Calculated properties

ZnAlCrS₄ [Imma]; r2SCAN+rVV10 (remark: doubtful: it includes the strain energy of another functional's geometry); energy of mixing from ZnCr2S4 and ZnAl2S4 in the I41/amd structure -3.266 meV/atom
Zn₂AlCr₃S₈ [R-3m]; r2SCAN+rVV10 (remark: doubtful: it includes the strain energy of another functional's geometry); energy of mixing from ZnCr2S4 and ZnAl2S4 in the I41/amd structure -2.578 meV/atom